Simulation summary

Crystal & Space group & Case & Theory & Remark & Surface energy σ [J/m^2] \\
\hline
Pt1 Ta1 & Cmcm & (110) facet, t$_{film}$ = 8.1 Å & PBEsol & - & 2.34 \\
Au3 Cu1 & R-3m & (11-20) facet, t$_{film}$ = 5.7 Å & SevenNet-0 (machine-learned potential) & - & 1.00 \\
ordered AgTe$_{0.5}$S$_{0.5}$ & Cmc2$_1$ & (110) facet, t$_{film}$ = 12.2 Å & r2SCAN & doubtful: it includes the strain energy of another functional's geometry & 0.40 \\
Ag2 Ga2 Mg1 Sr1 & P-3m1 & (10-10) facet, t$_{film}$ = 11.6 Å & PBEsol & - & 1.12 \\